Compound & Space group & Theory & Result \\
\hline
Th3As4 & Pnma & r2SCAN+rVV10 & elongation of the Wulff polyhedron 1.1; Wulff shape flatness 1.06; percentage of total facet area from the dominant form in the equilibrium morphology 19 %; Wulff-shape surface energy Σγ_hkl A$_{hkl}$/ΣA_hkl 1.15 J/m^2; formation energy at a particle size of 5 nm -1.159 eV per atom; equilibrium crystal shape (ECS) sphericity Ψ 0.96 \\
BiCu$_{2}$SbSe$_{4}$ & Pmn2$_{1}$ & r2SCAN+D4 & cell volume per atom 24 A^3/atom \\